Calculated properties

PBEsol run on francium tantalum chloride Fr2TaCl6 [#225], (111) surface plane, 6.0 Å thin film finished: surface energy = 0.07 J/m2
SCAN+rVV10 run on YScPd4Sn2 intermetallic [#166], Sb_Sn defect, site fraction 1/8 finished: density of states within about 0.4 eV of the Fermi level = 0.448 states/eV per atom